DFT results

- tetragonal ordered Sn₀.₅Si₀.₅C (space group I4̄2d): PET-OMat-S (machine-learned potential) wavenumber of the lowest-lying optical phonon at the Brillouin zone centre (negative if imaginary) 163.2 cm-1
- monoclinic W₃MoSe₄Te₃S (space group Pm): PBEsol (remark: doubtful: it includes the strain energy of another functional's geometry) mixing energy relative to W₃MoSe₄Te₄ and W₃MoSe₄S₄ in the Pm structure 15.74 meV/atom
- alpha-Cr₂O₃, neutral Li in an interstitial position (Liᵢ), 40-atom cell: r²SCAN computed largest gap near EF 2.499 eV, computed gap between the highest occupied and lowest unoccupied levels 0.000 eV; vs measured: undoped Cr2O3 (eskolaite, R-3c): band gap = 3.5 eV
- trigonal Sr₃ZrTi₂O₉ (space group P3̄m1), neutral Zr on the Ti site (ZrTi), 30-atom cell, from the pure elements: PBE (remark: doubtful: it includes the strain energy of another functional's geometry) defect formation enthalpy ΔHf 0.60 eV
- PdNi2 (space group P-3m1), neutral Pd vacancy, 27-atom cell: PBE electronic density of states near the Fermi level (within about 0.4 eV) 1.528 states/eV per atom, degree of spin polarisation around EF -65.70 %, net spin magnetic moment per cell 15.4 μB, max. atomic spin moment ms 0.806 μB
- monoclinic SnSi₂O₆(001) (space group C2/c), 10.2 Å film: PBEsol computed band gap Eg 1.37 eV
- orthorhombic RbMgHBr₂ (space group Pmmm), neutral vacancy on the Mg sublattice (VMg), 30-atom cell: PBEsol average outward movement of the atoms coordinating the defect site -0.052 Å, maximum displacement of a host atom from its unrelaxed position 2.578 Å
- ullmannite NiSbS(001), 8.8 Å film: PBEsol surface formation energy 0.62 J/m^2
- rhombohedral RbCl (space group R3̄m), substitutional S on the Cl site (SCl), under +1% of biaxial strain in the (111) plane, 1 in 16: PBE a 5.713 Å, lattice constant c 6.879 Å, avg. dopant–NN distance (8 neighbors) 3.504 Å, atomic volume change ΔΩ/Ω0 0.314 %
- orthorhombic MoRuAl₄ (space group Cmmm): PBE formation enthalpy -0.35 eV/atom
- C15 YAl₂, substitutional Lu on the Y site (LuY), 1 in 8: r²SCAN+SOC substitution energy 0.17 eV
- As₂S₃, neutral vacancy on the As sublattice (VAs) (site 3 of 4) in a sheet, 20-atom cell: PBE computed largest gap near EF 1.073 eV, computed gap between the highest occupied and lowest unoccupied levels 0.000 eV
- TaWS2Se2 (space group P-6m2), Nb substituting for Ta, 1 in 4: r²SCAN (remark: doubtful) electronic density of states near the Fermi level (within about 0.4 eV) 0.364 states/eV per atom
- perovskite KNiF₃: PBEsol+U max. atomic spin moment ms 1.744 μB; vs measured: ordered moment = 1.9 μB (perovskite, for Ni, neutron diffraction)
- 6H-CdI₂ (space group P3̄m1): PBE+D3(BJ) a 4.241 Å, lattice constant c 20.50 Å, density ρ 5.712 g/cm3, mean nearest-neighbour distance 2.998 Å, mean interlayer distance 6.835 Å; vs measured: a = 4.24, c = 20.52 Å (P-3m1 polytype with c = 20.52 A); CdI2 (hexagonal): density = 5.64 g/cm³ (298 K)
- monoclinic ordered Ge₀.₂₅Si₀.₇₅O₂ (space group P2/m): LDA computed largest gap near EF 3.504 eV, computed gap between the highest occupied and lowest unoccupied levels 3.504 eV
- monoclinic In₃Sb₃SeTe₂S₆ (space group Cm): PBE+D3(BJ) (remark: doubtful: the gap is so narrow that the bands may be inverted) harmonic average of the effective mass of holes over crystal directions 0.445 mₑ
- monoclinic Al₃P₂As (space group Cm): HSE06 computed band gap Eg 2.53 eV
- α-cristobalite SiO₂: HSE06 computed band gap Eg 7.31 eV; vs measured: SiO2 (quartz, P3121): band gap = 9.0 eV (approximate)
- tetragonal Fe₂AsI (space group P4mm), 2D sheet, 2 layers: PBE+rVV10L magnetization M 1.22 μB per atom
- rhombohedral ordered Ga₀.₅Al₁.₅O₃ (space group R3), substitutional Sn on the Al site (SnAl) (site 1 of 3), 1 in 12: PBE net spin magnetic moment per cell 0.926 μB, max. atomic spin moment ms 0.705 μB
- rutile VO2 (space group P42/mnm), (001) surface, 5.6 Å film: vdW-DF magnetization M 0.33 μB per atom
- monoclinic ScInGa₂O₆ (space group Cm): SevenNet-0 (machine-learned potential) formation enthalpy -2.25 eV/atom
- tetragonal La₂Zn (space group I4/mcm): PBEsol computed band gap Eg 0.00 eV
- chalcopyrite CuGaTe₂(110), 4.2 Å film: r²SCAN electron affinity χ 3.66 eV
- 2H-TaS2 (space group P63/mmc): rev-vdW-DF2 (remark: doubtful) electronic density of states near the Fermi level (within about 0.4 eV) 0.612 states/eV per atom
- rhombohedral GaP(0001) (space group R3̄m), 12.6 Å film: r²SCAN+D3(BJ) work function 4.59 eV; vs measured: GaP (F-43m): work function = 4.8 eV
- rhombohedral In₃Ga₂P₂As₃ (space group R3m): r²SCAN average volume per atom 25.1 Å3/atom
- Zr₂InC MAX phase, substitutional Zn on the In site (ZnIn), 1 in 8: r²SCAN electronic density of states near the Fermi level (within about 0.4 eV) 0.348 states/eV per atom
- monoclinic Al₃B₅N₈ (space group Cm), substitutional S on the N site (SN) (site 4 of 6), 1 in 16: HSE06 computed gap between the highest occupied and lowest unoccupied levels 1.387 eV, net spin magnetic moment per cell 1 μB, max. atomic spin moment ms 0.124 μB
- tetragonal CaMgSe₂ (space group P4/mmm): PBEsol harmonic average of the effective mass of holes over crystal directions 0.312 mₑ, Voigt–Reuss–Hill shear modulus 37.20 GPa, Hill Young's modulus EH 91.67 GPa, mixing energy relative to MgSe and CaSe in the Fm3̄m structure 57.53 meV/atom, νH 0.232, polycrystalline longitudinal sound velocity 5.158 km/s
- trigonal Mg₃P₂(112̄0) (space group P3̄m1), 8.3 Å film: PBE ionization potential (IP) 4.35 eV